Within r²SCAN, the (110) surface plane of tetragonal scandium iridium gallium boride Sc2Ir5GaB2 in P4/mbm, No. 127 is found to have a surface energy of 2.26 J/m².

The (11-21) surface of Sr2Mg12Pt7 in P-6 was studied in r²SCAN, where its surface energy equals 1.05 J/m².

Within r²SCAN, the (100) surface plane of triclinic Sr16WSi7O32 in P1, No. 1 is found to have a surface energy of 0.84 J/m².

The (10-11) surface plane of trigonal Hf-Ti-Al compound HfTiAl in P-3m1, No. 164 was studied in r²SCAN, where its surface energy equals 2.04 J/m².

The (10-10) surface plane of trigonal Ba8Pt7ZrTe8O48 in P312, No. 149 was studied in r²SCAN (remark: may be polar), where its surface energy equals 1.40 J/m².

Within r²SCAN, the (321) surface plane of cubic Y-Ir-Cu compound Y4IrCu3 in Im-3m, No. 229 is found to have a surface energy of 1.23 J/m².

Within r²SCAN, the (011) surface plane of triclinic titanium tin oxide Ti7SnO16 in P1, No. 1 is found to have a surface energy of 1.16 J/m².

Within r²SCAN, the (0001) surface plane of rhombohedral barium niobium vanadium oxide BaNb2V2O11 in R-3m, No. 166 is found to have a surface energy of 0.52 J/m².

Within GGA-PBEsol, the (211) surface plane of CsCl-type RuSi is found to have a surface energy of 2.25 J/m².

Within r²SCAN, the (10-10) surface plane of rhombohedral Al3O3N in R-3m, No. 166 is found to have a surface energy of 2.14 J/m².

Within GGA-PBEsol, the (331) surface plane of cubic W-Mo-Pt compound W7Mo24Pt in Fm-3m, No. 225 is found to have a surface energy of 3.35 J/m².

Within r²SCAN, the (110) surface plane of tetragonal Fe-Ga-Al compound Fe5GaAl4 in P4/mmm, No. 123 is found to have a surface energy of 1.81 J/m².

Within r²SCAN, the (211) surface plane of tetragonal rubidium tin telluride RbSnTe2 in I4/mcm, No. 140 (remark: perhaps lowered by a distortion) is found to have a surface energy of 0.13 J/m².

The (01-12) surface of WMo7 in R-3m was studied in r²SCAN, where its surface energy equals 3.08 J/m².

Within r²SCAN+rVV10, the (131) surface plane of monoclinic scandium hafnium sulfide ScHf3S6 in C2/m, No. 12 is found to have a surface energy of 0.77 J/m².

The (11-1) surface plane of monoclinic scandium niobium oxide ScNb2O6 in P2_1/c, No. 14 was studied in r²SCAN, where its surface energy equals 0.73 J/m².

Within r²SCAN, the (211) surface plane of tetragonal HgZnGe2As4 in I-4, No. 82 is found to have a surface energy of 0.60 J/m².

The (311) surface plane of cubic calcium aluminum oxide CaAl2O4 in Fd-3m, No. 227 was studied in r²SCAN+rVV10 (remark: may be polar), where its surface energy equals 1.61 J/m².

Within r²SCAN, the (10-2) surface of TiTaN in P2/m is found to have a surface energy of 2.55 J/m².

The (11-20) surface plane of rhombohedral lithium aluminum hydride Li3AlH6 in R-3, No. 148 (alternative termination) was studied in r²SCAN (remark: may be polar), where its surface energy equals 0.96 J/m².

The (11-21) surface of Zr3O in P6322 was studied in r²SCAN, where its surface energy equals 1.77 J/m².

The (321) surface of MgHg7Zn8S16 in P1 was studied in r²SCAN, where its surface energy equals 0.34 J/m².

Within r²SCAN+rVV10, the (210) surface plane of orthorhombic Th-Mo-Sn compound ThMoSn2 in Pnma, No. 62 is found to have a surface energy of 0.93 J/m².

Within r²SCAN, the (221) surface plane of cubic Li-Cu-Sn compound Li2CuSn in F-43m, No. 216 is found to have a surface energy of 0.81 J/m².

The (31-1) surface plane of monoclinic lanthanum aluminum germanide La2AlGe2 in C2/c, No. 15 was studied in r²SCAN+rVV10, where its surface energy equals 1.06 J/m².

The (0001) surface plane of hexagonal scandium aluminum boride ScAl2B6 in P6/mmm, No. 191 was studied in r²SCAN, where its surface energy equals 1.68 J/m².

Within r²SCAN+rVV10, the (10-12) surface plane of hexagonal hafnium tin carbide Hf4SnC3 in P6_3/mmc, No. 194 is found to have a surface energy of 2.52 J/m².

Within r²SCAN, the (11-20) surface plane of rhombohedral Zr-Au-Zn compound Zr2AuZn16 in R3m, No. 160 is found to have a surface energy of 1.31 J/m².

Within r²SCAN+rVV10, the (10-3) surface plane of monoclinic yttrium scandium oxide YSc3O6 in P2_1/m, No. 11 is found to have a surface energy of 1.67 J/m².

Within r²SCAN, the (114) surface plane of orthorhombic palladium indium antimonide Pd4InSb in Pnma, No. 62 is found to have a surface energy of 1.01 J/m².

The (100) surface plane of cubic Hf-Ru-In compound Hf3Ru4In in Im-3m, No. 229 was studied in r²SCAN, where its surface energy equals 2.62 J/m².

Within r²SCAN, the (2-1-12) surface plane of trigonal LuSnSbO6 in P312, No. 149 is found to have a surface energy of 1.33 J/m².